| Formula | Symmetry | Case | Functional | Remark | Result |
|---|---|---|---|---|---|
| α-cristobalite SiO2(101) with 4.9 single silanols per nm² | - | C atom (in C13H17HfO; bonded to 3 H and O) of the adsorbed product of the step O-H* + Hf(MeCp)2Me(OMe) → O-Hf(MeCp)2(OMe)* + CH4, coverage 0.61 per nm² | r²SCAN on r²SCAN+rVV10 geometries | the product may have lower forms | Bader charge of C (ground state) 0.51 e; Bader charge of C (with the core hole, counting its charge) -0.57 e; adsorbate's gain of Bader electrons with the core hole (which overstates the charge transfer) 0.08 |
| pristine ruthenium (0001) substrate | - | C atom (bonded to H and 2 C, and to 3 Ru of the surface; one of 2 alike) of intact adsorbed MgCp2, θ = 0.99 nm⁻² | r²SCAN on r²SCAN+rVV10 geometries | partly dissociated, with a bond stretched by over 18% | Bader charge of C (ground state) -0.21 e; Bader charge of C (with the core hole, counting its charge) -1.17 e; adsorbate's gain of Bader electrons with the core hole (which overstates the charge transfer) 0.80; range of the initial-state C 1s shifts over the like atoms (highest less lowest) 0.08 eV |
| alpha-Al2O3 | R-3c | C on O's site next to Si on Al's site, charge -1, atom: C with 1 Si at 1.72 Å and 3 Al at 1.86 to 1.93 Å, part of the defect | r²SCAN | - | Bader charge of C (ground state) -2.78 e |